orthorhombic AlBaPd (space group Cmcm) | r2SCAN | heat of formation: -0.56 eV/atom
tetragonal sodium hexafluoroplumbate (space group P4$_{2}$/mnm) | r²SCAN+rVV10 | heat of formation: -2.61 eV/atom
rhombohedral CdKLaTe$_{3}$ (space group R3m) | r²SCAN+rVV10 | heat of formation: -1.30 eV/atom
MnCu3Be4 (space group Im-3m) | r2SCAN | heat of formation: -0.07 eV/atom